Formula & Symmetry & Functional & Remark & Formation energy [eV atom⁻¹] \\
\hline
Co4NiS8V & R3m & r²SCAN & doubtful: it includes the strain energy of another functional's geometry & -0.6 \\
Pb6CdSTe6 & R3m & PET-MAD-S 1.6 (machine-learned potential) & - & -0.5 \\
CuGeP2 & Ama2 & BEEF-vdW & doubtful: it includes the strain energy of another functional's geometry & 0.0 \\
Bi2Se3Sn3Te3 & C2/m & r²SCAN & - & -0.3 \\
GeO3Si & P2/c & r²SCAN & - & -2.2 \\
AsLaPdRhSb & P4/nmm & GGA-PBEsol & - & -1.0 \\
HITeZr & R3m & RPA@r2SCAN & - & -1.0 \\
Ta5Nb3 & P4/mmm & GGA-PBEsol & - & 0.0 \\